Simulation summary

Crystal, Symmetry, System, Functional, Result
orthorhombic PdAuSn8, No. 21, -0.8% (010) biaxial strain, DFT (PBEsol), longest center-to-vertex distance in the Sn coordination polyhedron 3.029 Å; ε⊥ (normal to the (010) plane) 0.847 %
β-SnSe, -, +0.75% (010) biaxial strain, rev-vdW-DF2, longest center-to-vertex distance in the Sn coordination polyhedron 3.046 Å; ε⊥ (normal to the (010) plane) -0.120 %
monoclinic Ag4PdCuSn2, No. 6, +0.75% (001) biaxial strain, DFT (PBEsol), longest center-to-vertex distance in the Sn coordination polyhedron 3.022 Å; ε⊥ (normal to the (001) plane) -0.856 %
AgCuAu2Sn2, Immm, -1% biaxial strain in the (010) plane, DFT (PBE), longest center-to-vertex distance in the Sn coordination polyhedron 3.113 Å; ε⊥ (normal to the (010) plane) 1.289 %
monoclinic ZrTiSn2S8, No. 12, -2.4% (001) biaxial strain, DFT (r2SCAN), longest center-to-vertex distance in the Sn coordination polyhedron 2.594 Å; ε⊥ (normal to the (001) plane) 1.052 %
orthorhombic Sn2S3Se, No. 46, -, DFT (PBEsol), longest center-to-vertex distance in the Sn coordination polyhedron 2.692 Å
orthorhombic SnO, No. 31, -, PBE+D3(BJ), longest center-to-vertex distance in the Sn coordination polyhedron 2.169 Å
monoclinic SnSi3O8, No. 5, -2.4% (001) biaxial strain, DFT (PBEsol), longest center-to-vertex distance in the Sn coordination polyhedron 1.952 Å; ε⊥ (normal to the (001) plane) 0.115 %